DFT results

| crystal | theory | remark | result |
|---|---|---|---|
| 2L-CdSeO$_{3}$(H$_{2}$O) | r2SCAN+rVV10 | this method failed a lab check: normal stiffness | normal traction–separation stiffness 46.8 GPa/nm |
| 2L-NbOsS$_{4}$ | r2SCAN+rVV10 | - | normal traction–separation stiffness 74.1 GPa/nm; k$_{s}$ 21.2 GPa/nm; interlayer gap d$_{gap}$ (nucleus to nucleus) 2.55 Å |